Ti₂NbFe [P4/mmm, #123] / r²SCAN / interband ε2 (0.5 eV): 59 / interband ε2 (0.75 eV): 52 / interband ε2 (1 eV): 47 / interband ε2 (1.25 eV): 45 / interband ε2 (1.5 eV): 39 / interband ε2 (2 eV): 23
VWCr [Cmcm, #63] / r²SCAN / interband ε2 (3 eV): 22 / interband ε2 (5 eV): 18
ScAl2 [P63/mmc] / r²SCAN / interband ε2 (0.5 eV): 81 / interband ε2 (0.75 eV): 49 / interband ε2 (1 eV): 29 / interband ε2 (1.25 eV): 29 / interband ε2 (1.5 eV): 31 / interband ε2 (2 eV): 31
LaCu₁₁Ga [C2/m, #12] / r²SCAN / interband ε2 (3 eV): 12 / interband ε2 (5 eV): 5.9
HfTiCu [I4mm, #107] / r²SCAN / interband ε2 (0.5 eV): 64 / interband ε2 (0.75 eV): 44 / interband ε2 (1 eV): 40 / interband ε2 (1.25 eV): 33 / interband ε2 (1.5 eV): 25 / interband ε2 (2 eV): 28
Ti₆In₂H [Fm-3m, #225] / r²SCAN / interband ε2 (3 eV): 12 / interband ε2 (5 eV): 7.7
ScPd₃In₂ [P4/mmm, #123] / r²SCAN / interband ε2 (0.5 eV): 28 / interband ε2 (0.75 eV): 36 / interband ε2 (1 eV): 20 / interband ε2 (1.25 eV): 19 / interband ε2 (1.5 eV): 14 / interband ε2 (2 eV): 13
Ir₃In₇ [Im-3m, #229] / r²SCAN / interband ε2 (3 eV): 16 / interband ε2 (5 eV): 9.0